PBE force theorem, mean field run on Fe6 Ni1 Rh1 (space group I4/mmm, no. 139), transition: Curie finished: mean-field Curie temperature from the magnetic force theorem = 1829 K
DFT-PBE run on B3 O6 Sb1 (space group P1, no. 1) finished: formation energy per atom = -2.11 eV atom⁻¹
DFT-HSE06 run on ordered K0.5Na0.5InTe2 (space group I-4, no. 82) finished: magnetic moment per atom = 0.00 Bohr magnetons per atom
r2SCAN+U run on As7 Li8 O40 V9 (space group Pm, no. 6) (remark: the magnetic order is undecided) finished: maximum on-site magnetic moment = 0.72 μ_B, μ_0M_s = 0.03 T, energy by which FM order is favored over the best competing order = -2 meV per magnetic atom
DFT-r2SCAN run on Bi3 Mn3 Ni1 (space group R3m, no. 160) finished: maximum on-site magnetic moment = 4.15 μ_B, μ_0M_s = 0.92 T, magnitude of the spin polarisation P at the Fermi energy = 63 %, energy by which FM order is favored over the best competing order = 60 meV per magnetic atom
DFT-PBE run on C7 Ta5 Y3 (space group R3m, no. 160) finished: atomic volume = 13.3 Å^3/atom
DFT-r2SCAN run on Ba3 Cd2 O3 S2 (space group R3m, no. 160) finished: O p-orbital contribution to the top of the valence band = 81 %
HSEsol run on Ba1 Se3 Ti1 (space group P6_3mc, no. 186) finished: atomic volume = 25.4 Å^3/atom
DFT-r2SCAN run on Cs3Au3As2 (space group Cmce) finished: atomic volume = 35.4 Å^3/atom
r2SCAN+rVV10 run on F1 Tl1 (space group R-3, no. 148) finished: calculated bandgap = 2.91 eV
r2SCAN+rVV10 run on β-V2O5 (space group P2_1/m, no. 11) finished: shear elastic modulus = 47.8 GPa
DFT-HSE06 run on pyroxene-type BiGaO3 finished: calculated bandgap = 3.11 eV
DFT-HSE06 run on Cs1 Lu1 O4 Ti1 (space group P4/nmm, no. 129) finished: formation energy per atom = -3.01 eV atom⁻¹
DFT-PBEsol run on Au2 Mg1 O4 Rh1 (space group P2/m, no. 10) finished: formation energy per atom = -1.06 eV atom⁻¹
DFT-r2SCAN run on Al17 Mo4 S32 (space group R3m, no. 160) finished: formation energy per atom = -1.18 eV atom⁻¹
DFT-HSE06 run on Ag1 Cs3 Te1 (space group P3m1, no. 156) finished: calculated bandgap = 2.39 eV